Crystal, Space group, Functional, Nearest neighbours (Ru–Ge) [Å], Nearest neighbours (Ru–Zn) [Å], Nearest neighbours (Fe–Ru) [Å]
FeRu4Zn2Ge, P4/mmm, r²SCAN, 2.57, 2.57, 2.58